We ran r2SCAN on monoclinic Ge2SSe2Sn2Te (Pm, #6) (remark: doubtful: it includes the strain energy of another functional's geometry) and found that its energy of mixing ΔE_mix (reference states: Sn2Ge2Se3Te and Sn2Ge2S3Te, both in space group Pm) is -3.889 meV/atom.